Computed values

r²SCAN gives Sc₂PdPtGa₄ [Amm2] a mean interband ε2 from 800 to 2500 nm of 28.

r²SCAN predicts that ErV₂Ga₄ [I4/mmm] has a mean interband ε2 from 800 to 2500 nm of 24.

r²SCAN gives Ti₇WN₈ [Fm3̄m] a mean interband ε2 from 800 to 2500 nm of 31.

r²SCAN predicts that Cu₂P [Fm3̄m] has a mean interband ε2 from 800 to 2500 nm of 3.7.

r²SCAN predicts that Sc₃GaO [Cmcm] has a mean interband ε2 from 800 to 2500 nm of 20.

r²SCAN gives ScRh₂Si [I4/mmm] a mean interband ε2 from 800 to 2500 nm of 12.

r²SCAN gives Pd8Zn3As2 [Cmmm] a mean interband ε2 from 800 to 2500 nm of 49.

r²SCAN gives La₂Pd₃P₄ [P4̄m2] a mean interband ε2 from 800 to 2500 nm of 17.